Simulation summary

Calculations on Hf(NH$_2$)Cl$_3$* on Hf/N-terminated HfN(100) with rev-vdW-DF2 (remark: the program warned about an electronic state) yield a N-H bond length of the adsorbed species of 1.02 Å.
Calculations on MoO$_2$(NH$_2$)Br$_2$/β-Mo$_2$N(001) (mixed Mo/N termination) with rev-vdW-DF2 yield a N-H bond length of the adsorbed species of 1.02 Å and a longest Mo–O bond in the adsorbed species of 1.91 Å.